Crystal	Symmetry	Theory	Volume [Å³ per atom]
tetragonal Ru3CdSiGe	I4/mmm	BEEF-vdW	14.7
tetragonal Ge2SeTe	I-42d	PBEsol	28.7